DFT results

Compound, System, Method, Remark, "Core-level C 1s binding energy (from the vacuum level of the adsorbate-free surface, calibrated to one measured line) [eV]"
α-quartz SiO2(0001) with 9.7 geminal silanols per nm², "C atom (in C12H33HfN4; bonded to 3 H and N; 2.3 Å above the adsorbate-free surface's top heavy atom; one of 2 alike) of reacted Hf(NEtMe)4 (turned into C12H33HfN4 (with H from the slab, on O)), coverage 0.70 per nm²", r2SCAN ΔSCF on r2SCAN+rVV10 geometries, "its lab check passed, but had no case like this; other products may be lower", 290.82